Cs₂AgPbBr₆ (I4/m) was studied in DFT (LDA), where its electronic density of states near the Fermi level (within about 0.4 eV) equals 0.150 states/eV per atom.
Within DFT (r2SCAN), Ir₄SnPb₃ (Imm2) is found to have an electronic density of states near the Fermi level (within about 0.4 eV) of 0.483 states/eV per atom and a ΔE_mix vs. P63/mmc IrSn and P63/mmc IrPb of 2.140 meV atom⁻¹.
A neutral Zn vacancy (next to 3 Sn) in BaSrZn2SiSn (P3m1) (24-atom cell) was studied in DFT (r2SCAN), where its electronic density of states near the Fermi level (within about 0.4 eV) equals 0.258 states/eV per atom.
Within vdW-DF3-opt1, the point defect N_O (next to 1 Cu) in Ba₂CuO₃ (Immm) (16.7% N) is found to have an electronic density of states near the Fermi level (within about 0.4 eV) of 0.294 states/eV per atom.
Within hybrid DFT (HSE06), YSc2AlC (P4/mmm) is found to have an electronic density of states near the Fermi level (within about 0.4 eV) of 0.174 states/eV per atom.
The point defect Zn_In in Mg₉InSn₂ (P4/mmm) (1 in 4) was studied in hybrid DFT (HSE06), where its electronic density of states near the Fermi level (within about 0.4 eV) equals 0.330 states/eV per atom.
Pt4Ni8Al11Ga (I4/mmm) was studied in HISS, where its electronic density of states near the Fermi level (within about 0.4 eV) equals 0.281 states/eV per atom.
SrPd₂Ga₃ (P6/mmm) was studied in DFT (r2SCAN), where its electronic density of states near the Fermi level (within about 0.4 eV) equals 0.479 states/eV per atom.
AuAsTe (Pnma) was studied in DFT-PBEsol, where its electronic density of states near the Fermi level (within about 0.4 eV) equals 0.306 states/eV per atom.
Within DFT (LDA), ScHf2Pt2 (P4/mbm) is found to have an electronic density of states near the Fermi level (within about 0.4 eV) of 0.953 states/eV per atom.
Within hybrid DFT (HSE06), the point defect Mg_V in pyrochlore Y₂V₂O₇ (1 in 8) (remark: doubtful: the run may have ended in a false, metastable or unconverged electronic or spin state) is found to have an electronic density of states near the Fermi level (within about 0.4 eV) of 0.075 states/eV per atom and a degree of spin polarisation around EF of 100 %.
Ca substituting for Mg in MgLa2Cu4Si3 (P-4m2) (1 in 4) was studied in HISS, where its electronic density of states near the Fermi level (within about 0.4 eV) equals 0.325 states/eV per atom.
The point defect Ca_Yb in YbRhIn₅ (P4/mmm) (1 in 4) was studied in optPBE-vdW (remark: doubtful), where its electronic density of states near the Fermi level (within about 0.4 eV) equals 0.414 states/eV per atom.
The point defect Ge_Ag⁰ (site 3 of 3) in ordered SrAg₂Sn₀.₅Ge₁.₅ (P4̄m2) (30-atom cell) was studied in optPBE-vdW, where its electronic density of states near the Fermi level (within about 0.4 eV) equals 0.396 states/eV per atom.
Within DFT-PBEsol, the point defect Nb_Zr (site 2 of 3) in ordered Zr₀.₈₇₅Ti₀.₁₂₅N (P4/mmm) (1 in 14) is found to have an electronic density of states near the Fermi level (within about 0.4 eV) of 0.338 states/eV per atom.
The point defect Tl_Ga in ZrAuGaSn (Pmmm) (1 in 8) was studied in r2SCAN+D3(BJ), where its electronic density of states near the Fermi level (within about 0.4 eV) equals 0.402 states/eV per atom.